| formula | system | functional | remark | In 3d core-level shift (CLS) from the mean In binding energy in the pristine film [eV] |
|---|---|---|---|---|
| amorphous InGaZnO4 | In atom (neighbours O at 2.07, 2.07, 2.08, 2.19 and 2.37 Å; nearest metal In at 3.21 Å), quenched sample no. 3, free of defects | HSE06 ΔSCF on r²SCAN geometries | not checked against measurements; a learned potential made the glass | -0.22 |